First-principles data

## reaction Hf(CH3O)(MeCp)2(NH)* → Hf(CH3O)(MeCp)2* + NH* on Hf/N-terminated HfN(100)
r²SCAN+rVV10//rev-vdW-DF2 results
remark: this method puts whole depositions too far uphill
reaction energy with each species adsorbed separately: 1.05 eV

## reaction WCl$_5$* + Si* → WCl$_4$* + SiCl* on Si-terminated tetragonal WSi$_2$(112) precovered with 14.5 Si per nm², surface cell area 1.24 nm²
rev-vdW-DF2 results
remark: this method puts whole depositions too far uphill; the surface itself rearranges; an adsorbed state may be short-lived; the layer rearranges into a lower form than its reference; the search may have missed a lower arrangement of the layer
reaction energy with each species adsorbed separately: -0.65 eV

## reaction Co(tmeda)Cl2* → Co(tmeda)Cl* + Cl* on Si-terminated CoSi2(111), tmeda: tetramethylethylenediamine
RPBE//rev-vdW-DF2 results
remark: this method puts whole depositions too far uphill
reaction energy with each species adsorbed separately: -0.42 eV

## α-cristobalite SiO$_2$(101) with a single-silanol density of 4.9 nm⁻², reaction La-O-H* + SiH(NMe2)3 → La-O-SiH(NMe2)2* + HNMe2 (next cycle's ligand exchange; following O-H* + LaCp3 → O-La(C5H5)2* + CpH and then O-La(C5H5)2* + H2O → O-La(C5H5)(OH)* + CpH and then O-La(C5H5)(OH)* + H2O → O-La(OH)2* + CpH; the grafted La is bonded to two O and two OH of the surface), 1.63 nm² supercell
RPBE//r²SCAN+rVV10 results
remark: not checked against measurements; the by-product is still bonded; the reference surface relaxed to a lower form; the starting fragment isn't quite the equation's
energy of reaction with all products still adsorbed, relative to the isolated reactants: -0.02 eV
ΔE$_{des}$ (gaseous product): -0.59 eV

## surface reaction CH$_2$CH* → C$_2$H$_2$* + H* over ZrSi$_2$(021), Si-terminated, axes c < a < b
r²SCAN+rVV10//rev-vdW-DF2 results
remark: not checked against measurements
reaction energy with each species adsorbed separately: -0.02 eV

## Al(CH$_3$)$_3$Cl* dissociation to Al(CH$_3$)$_3$* + Cl* at the (111) surface of nickel
rev-vdW-DF2 results
remark: this method puts whole depositions too far uphill; a bond is so stretched that an adsorbate may be little more than its pieces
reaction energy with each species adsorbed separately: -0.09 eV

## the reaction CH3OH* → CH2OH* + H* on Ir(111) precovered with 1.9 (MeCp) per nm², 1.61 nm² cell
optB88-vdW//rev-vdW-DF2 results
remark: not checked against measurements
reaction energy with each species adsorbed separately: -0.04 eV

## HCOOH* → CHOH* + O* on Rh(211) precovered with 9.4 CO/nm², surface cell area 1.07 nm²
optB88-vdW//rev-vdW-DF2 results
remark: not checked against measurements
reaction energy with each species adsorbed separately: 1.15 eV

## the reaction Ta((CH3)3CN)(HN(CH3)2)(N(CH3)2)N* → Ta((CH3)3CN)(N(CH3)2)N* + HN(CH3)2* on N-terminated ε-TaN(10-11)
optB88-vdW//rev-vdW-DF2 results
remark: this method puts whole depositions too far uphill
reaction energy with each species adsorbed separately: -0.78 eV

## reaction Ti(CH3)2Cp2* → Ti(CH3)Cp2* + CH3* on Si/Ti-terminated C54-TiSi2(131) (axes a < b < c)
rev-vdW-DF2 results
remark: this method puts whole depositions too far uphill; an adsorbate's ring lies on the surface, and has nearly left its metal
reaction energy with each species adsorbed separately: -1.23 eV

## the reaction Zr(MeCp)(CH3)* → Zr(MeCp)* + CH3* on Al-terminated D023-ZrAl3(110)
RPBE//rev-vdW-DF2 results
remark: this method puts whole depositions too far uphill
reaction energy with each species adsorbed separately: -0.32 eV

## otherwise clean Ge(001)-2x1 strained in plane by −3.0%, reaction SiH2* → SiH* + H* (decomposition of an adsorbed fragment; the group's H moves to a surface Ge atom that is bonded to its site) bridging neighbouring atoms of two dimers in one row (Ge and Ge), 2.41 nm² surface cell
rev-vdW-DF2//r²SCAN+rVV10 results
remark: not checked against measurements; a state with two lone dangling bonds may have a lower, spin-polarized form
energy of the products relative to the reactants: 0.52 eV

## the reaction AlHI* → AlI* + H* on Al/Cu-terminated η2-CuAl(001) (axes b < c < a)
RPBE//rev-vdW-DF2 results
remark: this method puts whole depositions too far uphill
reaction energy with each species adsorbed separately: 0.13 eV

## a-Nb$_2$O$_5$, reaction Nb-O + HBr → Nb-Br + H-O of one molecule with one Nb-O bond, one scissile bond of 3.39 Å selected for a low-lying transition state, with 5 O around the target Nb and 2 Nb around the leaving O, whose other bonds are at 113° and 134° to it
PBE0-D3(BJ) on r²SCAN+rVV10 geometries results
remark: the same calculation in r2SCAN+rVV10 missed its lab check on reaction energies; a learned potential made the glass; other bonds change too; the search is unsure in glasses with a metal; the molecule falls apart with no barrier; the attacked bond doesn't fully break; counted from a lower form of the glass
reaction energy ΔE referenced to the isolated molecule and the bare glass, negative if favorable: -1.00 eV

## a-La$_2$O$_3$, reaction La-O + H2O → La-OH + H-O of one molecule with one La-O bond, mean of representative bonds, n = 2
PBE0-D3(BJ) on r²SCAN+rVV10 geometries results
remark: the same calculation in r2SCAN+rVV10 missed its lab check on reaction energies; a learned potential made the glass; the search is unsure in glasses with a metal; many such bonds gave no path; at some sites the attacked bond doesn't fully break; at some sites the search may have missed a lower form
reaction energy ΔE referenced to the isolated molecule and the bare glass, negative if favorable: -1.05 eV

## a-Si$_2$N$_2$O with coverages of 1.7 nm⁻² for NH$_2$, 3.4 nm⁻² for OH and 3.4 nm⁻² for NH, etch step (*O)SiF3 + H2O(g) → *OH + SiF3(OH)(g) (H2O breaking the last Si-O back bond; once the site has reacted with 2 HF; the site also has a dative bond to *NH2), at the Si (initially F 1.64/1.64/1.67 Å, N 1.74 Å, O 1.77 Å) where the 1.77 Å bond breaks, 1.18 nm² cell area
HSE06-D3(BJ)//r²SCAN+rVV10 results
remark: not checked against measurements; its edge-sharing tetrahedra may be unusually reactive; one patch of a glass that a learned potential made; one site of one small amorphous model; other bonds change too; the reference surface relaxed to a lower form; the surface is metastable, as it has a lower form
ΣE(isolated products) − ΣE(isolated reactants): 0.15 eV
reaction energy ΔE$_r$ (free reactants to adsorbed products, desorption excluded): -0.58 eV
E$_{des}$ of the gaseous product: 0.72 eV

## reaction SiH$_3$CH$_3$* → CH$_3$* + SiH$_3$* on Si-terminated tetragonal MoSi$_2$(112) precovered with 19.4 Mo per nm², surface cell area 1.24 nm²
optB88-vdW//rev-vdW-DF2 results
remark: not checked against measurements; an adsorbed state may be short-lived; it may split as it lands; the surface itself rearranges; the layer rearranges into a lower form than its reference
reaction energy with each species adsorbed separately: -0.97 eV

## MoO$_2$Cl$_2$ + SiCl$_3$ → MoO$_2$Cl + SiCl$_4$ reaction with all species adsorbed on Si-terminated Mo$_5$Si$_3$(110)
optB88-vdW//rev-vdW-DF2 results
remark: this method puts whole depositions too far uphill
reaction energy with each species adsorbed separately: 0.73 eV

## CH$_3$OH* → CH$_2$OH* + H* on Cp-precovered Ru(10$\bar{1}$5) (1.8 Cp/nm²), surface cell area 1.69 nm²
RPBE//rev-vdW-DF2 results
remark: not checked against measurements
reaction energy with each species adsorbed separately: -0.17 eV

## bond-breaking step CH$_3$OH* → CH$_3$O* + H* on chlorine-precovered molybdenum (321), 7.2 Cl nm⁻², surface cell area 1.11 nm²
r²SCAN+rVV10//rev-vdW-DF2 results
remark: not checked against measurements
reaction energy with each species adsorbed separately: -1.33 eV

## Si(111) with a full layer of Br, one on each top Si atom, etch step F(g) → F (on the site's own Si), with none of the surface's bonds parted (the first reaction of F• near the Si-Si back bond of (*Si)3SiBr), 1.15 nm² surface cell
rev-vdW-DF2//r²SCAN+rVV10 results
remark: not checked against measurements; its electronic state is in doubt
reaction energy with the separated reactants as the zero of energy: -2.98 eV

## silicon (amorphous, hydrogenated, 10 at.% H, cell formula H$_{12}$Si$_{108}$), reaction Si-H + CH3OH → Si-OCH3 + H2 of one molecule with one Si-H bond, at one representative 1.5 Å bond, attacked Si with bond lengths Si–H 1.50 Å and Si–Si 2.33, 2.35 and 2.48 Å, leaving H bonded to 1 Si
rev-vdW-DF2 on r²SCAN+rVV10 geometries results
remark: the same calculation in r2SCAN+rVV10 missed its lab check on reaction energies; a learned potential made the glass; some cells of the glass have a lower form
reaction energy ΔE (from the isolated molecule and bare glass, byproduct released as gas, negative if favorable): -0.02 eV

## Cl-terminated m-HfO$_2$($\bar{1}$11) (9.2 Cl nm⁻²), ligand transfer Cl* + HI → I* + HCl, which hands I to a top Hf atom (originally bonded to 4 O and 3 Cl), 1.31 nm² surface cell
ωB97M-V//r²SCAN+rVV10 results
remark: not checked against measurements; a far lower form of the product probably exists; includes the strain of a crowded layer
energy of the adsorbed products relative to the separated reactants, before desorption: 1.11 eV

## otherwise H-covered Si(111), reaction I* + H* → HI(g) (recombinative desorption) at two neighbouring top atoms (Si-I and Ge-H), 1.15 nm² cell
RPBE//r²SCAN+rVV10 results
remark: not checked against measurements
E$_{rxn}$ to fully separated products: 2.48 eV